Calculated properties

## Zr₃CoGa₃ (C2/m)
DFT-r2SCAN results
mean Bader basin volume (Zr): 16.1 Å³
mean Bader basin volume (Co): 15.7 Å³
mean Bader basin volume (Ga): 20.5 Å³